formula, space group, case, method, remark, result, measured
orthorhombic LuYAl2O6, Ibca, -, r²SCAN, -, mass density 5.99 g/cc; signed distance to the hull of all other phases (positive above) 37 meV per atom; cohesive energy 6.84 eV per atom, -
Tl2ZnTe2, P42/mcm, -, r2SCAN+rVV10, -, E_form -0.36 eV per atom, -
BaCdHfTe4, Ama2, -, HSE, -, calculated smallest direct gap 2.73 eV; calculated E_g (with SOC) 2.58 eV, -
triclinic Zr6SiBr8Cl4, P-1, -, r²SCAN, -, cell volume per atom 27.4 A^3/atom, -
orthorhombic Ti11IrO24, Pmmm, -, r2SCAN+U, -, cell volume per atom 10.5 A^3/atom, -
cubic Li4Pt7As6, Im-3m, (111) surface plane, r²SCAN, -, γ_surf 0.82 J m-2, -
KCuHfSe3, Pnma, (100) surface, r²SCAN, -, γ_surf 0.33 J m-2, -
cubic CaLaPd6B, F-43m, -, r²SCAN, -, modulus of rigidity 22 GPa; E-modulus 62 GPa, -
hexagonal La3VO7, P63, -, r²SCAN, -, net magnetic moment μ 0.00 μ_B/atom, -
monoclinic TaS3, C2/m, spin-unpolarized, r2SCAN+rVV10, -, mass density 6.33 g/cc; cohesive energy 5.34 eV per atom, TaS3 (phase not stated): density = 5.959 g/cm³ (x-ray)
rhombohedral Na2Ca2SiTe, R-3m, -, r2SCAN+rVV10, -, net magnetic moment μ 0.00 μ_B/atom, -
InMoF6, R-3, -, HSE, the magnetic order is undecided, net magnetic moment μ 0.00 μ_B/atom, -
monoclinic LiSn2O3(OH)3, Cm, -, HSE, -, calculated smallest direct gap 4.90 eV, -
cubic IrO2, Pa-3, -, r²SCAN, -, net magnetic moment μ 0.21 μ_B/atom, -
tetragonal TaAg6Al2, I4/mmm, (109) surface plane, r²SCAN, -, E_vac − E_F 4.50 eV, -
hexagonal AgCd2AlS4, P-6m2, -, r²SCAN, -, net magnetic moment μ 0.00 μ_B/atom, -